Crystal  Symmetry  Theory  Size of the largest magnetic moment inside any manganese atomic sphere [μB]
triclinic K<sub>2</sub>Mn<sub>3</sub>O<sub>7</sub>  P-1  HSE06  2.60